DFT results

Ba2PrInTe5 [#36] by r2SCAN+rVV10 → energy of formation -1.58 eV/atom
Zn3BeTe4 [#121], temperature: 300 by r2SCAN+rVV10 → lattice thermal conductivity along c at 300 K by the Boltzmann equation in r2SCAN 15.11 W/(m K)
Cu2GeTe2S [#44] by r2SCAN, intrinsic part, bands filled at 300 K → spin Hall conductivity in r2SCAN with the spin along its own flow 115 ħ/e S/cm, spin Hall conductivity in r2SCAN -28 ħ/e S/cm
CdAsP [#24] by r²SCAN → electronic permittivity by r2SCAN 11.02
SnV3O9 [Cc] by r2SCAN+U → shear modulus 47 GPa, Young's modulus 113 GPa
Ba2Zn5Ge3 [#72] by r²SCAN → net moment 0.00 μB/atom
Ca6HfS8 [#225] by Slack's formula on r2SCAN's elastic constants → lattice thermal conductivity at 300 K by Slack's formula 7.7 W/(m K)
Ba2Au17 [#166] by r²SCAN → shear modulus 21 GPa, Young's modulus 58 GPa
Zn2SiS4 [I-4] by r²SCAN → volume 20.0 Å³/atom
Sr2GdRuO6 (111) [#14] by r²SCAN → surface energy 1.19 J/m2
Cu2CoSiO5 [C2/m], elements: Co and Cu by r2SCAN+U → energy of the cheapest swap of Co and Cu 0.26 eV
YNi5 [P6/mmm], (0001) surface by r²SCAN → surface energy 2.22 J/m2
Pb7TeBr12 [#148] by HSE → calculated least direct gap 2.99 eV, calculated band gap with spin-orbit coupling 2.15 eV
zircon-type ScVO4 [I41/amd] by HSE06+D3 → net moment 0.00 μB/atom
Mo11Cr5 [Pm] by r²SCAN → bulk modulus 206 GPa
KPbPS4 [#62] by r2SCAN+rVV10 → calculated band gap 2.69 eV
Ca3Ac2Sn4 [#14] by r²SCAN → bulk modulus 45 GPa
SbF3 [#40] by r2SCAN+D4 → energy of formation -2.50 eV/atom; vs measured: formation enthalpy -915.5 kJ/mol (orthorhombic, 298 K)
Sr22Nb10O47 [#1] by r2SCANh → net moment 0.00 μB/atom
GdAgTe2 [#113], temperature: 300, mass of: Ag, mass: 197.0 by Boltzmann equation in r2SCAN+rVV10, with Ag's mass set to 197 (remark: without scattering by spins) → mean lattice thermal conductivity at 300 K by the Boltzmann equation in r2SCAN, with one element's mass changed 0.89 W/(m K), lattice thermal conductivity in its best direction at 300 K by the Boltzmann equation in r2SCAN, with one element's mass changed 0.92 W/(m K), lattice thermal conductivity in its worst direction at 300 K by the Boltzmann equation in r2SCAN, with one element's mass changed 0.82 W/(m K), ratio of the best direction's lattice thermal conductivity to the worst's at 300 K by the Boltzmann equation in r2SCAN, with one element's mass changed 1.12, mean lattice thermal conductivity with one isotope of each element at 300 K by the Boltzmann equation in r2SCAN, with one element's mass changed 0.89 W/(m K), lattice thermal conductivity along a at 300 K by the Boltzmann equation in r2SCAN, with one element's mass changed 0.92 W/(m K)
BeCdGe2P4 [I-4] by HSE → net moment 0.00 μB/atom
Mg2Pd5Al [Pbam], (031) surface by r²SCAN → surface energy 1.60 J/m2
Sr2YFe2AlO7 [#46] by r2SCAN+U → volume 13.4 Å³/atom
CuGa3As2Te2 [#5] by r²SCAN → shear modulus 35 GPa, Young's modulus 88 GPa
Nb3Ga2 [#127] by r²SCAN → bulk modulus 179 GPa
TiMoB [#63] by r²SCAN → phonon-limited resistivity at 300 K 10.8 μΩ cm
ordered Mg0.8Hg0.2S [#160] by DD-r2SCANH with spin-orbit coupling → excess of the least direct gap over the band gap by DD-r2SCANH 0.00 eV
Th3Au [Cmcm] by r2SCAN+rVV10 → bulk modulus 74 GPa
Cr5(PO4)4 [#2] by r2SCAN+U (remark: without scattering by spins) → lattice thermal conductivity along a at 300 K by the Boltzmann equation in r2SCAN+U 3.68 W/(m K), lattice thermal conductivity along b at 300 K by the Boltzmann equation in r2SCAN+U 3.69 W/(m K), lattice thermal conductivity along c at 300 K by the Boltzmann equation in r2SCAN+U 3.17 W/(m K), lattice thermal conductivity in its best direction at 300 K by the Boltzmann equation in r2SCAN+U 4.11 W/(m K), mean lattice thermal conductivity with one isotope of each element at 300 K by the Boltzmann equation in r2SCAN+U 3.61 W/(m K)
ThRu2Ge2 [#139] by rev-vdW-DF2 → energy of formation -0.67 eV/atom
AgCdGaTe3 [#20], bands: hse06, direction: fastest, kelvin: 300, field: 20, length: 50 by ensemble Monte Carlo (on r2SCAN's valleys corrected by HSE06) → maximum drift velocity of electrons 1.44 10⁷ cm/s, field at which electrons reach 90% of their maximum velocity 6.4 kV/cm, field at the electrons' peak velocity 8.4 kV/cm, fall of the electrons' velocity between the field of its maximum and twice that field 35 %, drift velocity of electrons at 20 kV/cm 0.802 10⁷ cm/s, mean energy of electrons at 20 kV/cm 0.487 eV
Sr4RhO6 [#167] by r²SCAN (remark: the magnetic order is undecided) → net moment 0.09 μB/atom